r²SCAN+SOC predicts that a Hf_Ti center in AuRuTi₂ [P4/mmm] (on 1 of 16 sublattice sites) has a substitutional energy of -0.13 eV.
HSE06+D3(BJ) gives a sheet of Te2SeO7 [Pmn21] (1 layer) a conduction band minimum below the vacuum level of 4.57 eV.
MS-PBEl gives the AsCaMg₂Sb (112̄0) surface [P3m1] (13.5 Å slab) an ionization energy of 4.30 eV.
r²SCAN+D3(BJ) gives the CK₂N₂ (100) surface [C2/m] (10.9 Å slab) an ionization energy of 3.38 eV.
r²SCAN+rVV10 gives a neutral Csᵢ center in CsFeMo₂O₈ [P3̄] (36-atom supercell) (remark: not the ground state) a total spin magnetic moment of the cell of 14 μB and a max. atomic spin moment m_s of 3.908 μB.
DFT-PBEsol gives the Al₂Ru₃Ti (010) surface [Cmmm] (12.7 Å slab) a density of electronic states g(E) within roughly 0.2 eV on either side of the Fermi level of 0.797 states/eV per atom.
DFT-PBEsol predicts that CuSc₃Si₂Zn₃ [P6̄2m] has a reflectivity at 589 nm of 56.13 %, a 589 nm refractive index of 3.879, an optical extinction coefficient at a wavelength of 589 nm of 3.401, a 193 nm refractive index of 1.197 and an optical extinction coefficient at a wavelength of 193 nm of 2.535.
DFT (LDA) predicts that Zn substituting for Nb in WC-type NbN [P-6m2] (5.56% Zn) has a density of electronic states g(E) within roughly 0.4 eV on either side of the Fermi level of 0.237 states/eV per atom.
GAM gives a N_S center in famatinite (Cu₃S₄Sb) (dopant: N, 12.5%) a density of electronic states g(E) within roughly 0.4 eV on either side of the Fermi level of 0.435 states/eV per atom.
EAM (force field) gives CoNi₄PdPt₃ [Fmm2] a Hill shear modulus of 56.37 GPa, an isotropic Young's modulus in the Voigt–Reuss–Hill (VRH) scheme of 154.9 GPa, a highest Gamma-point phonon wavenumber of the calculated cell of 246.3 cm⁻¹, a mixing energy relative to CoPt₄Ni₄ and CoPd₄Ni₄ in the I4/mmm structure of 12.34 meV atom⁻¹, a Hill-averaged Poisson ratio of 0.374 and a longitudinal acoustic velocity (polycrystalline average) of 4.390 km/s.
HISS gives the Ca₂SnTe₃ (112̄0) surface [P3̄m1] (6.7 Å slab) a conduction band minimum below the vacuum level of 3.61 eV.
r²SCAN+SOC gives the AgPt₈ (0001) surface [P3̄1m] (6.8 Å slab) a work function of 5.69 eV.
MACE-MPA-0+D3(BJ) (machine-learned potential) gives the As₄GaIn₄Sb (010) surface [Cm] (4.3 Å slab) an E_surf of 0.57 J/m².
vdW-DF-cx gives BaO₆SrZr₂ [Imm2] a mixing energy relative to SrZrO₃ and BaZrO₃ in the Imma structure of 10.26 meV atom⁻¹.
DFT (r2SCAN) predicts that C₂N₅Ti₇ [R3̄m] has a cell length a of 3.011 Å and a lattice parameter c of 51.67 Å.
PBEsol+DMFT gives CuO₃Sr₂ [Immm] a largest local d moment surviving at long times in the paramagnet of 0.128 μB and a largest instantaneous d-shell magnetic moment of 0.758 μB.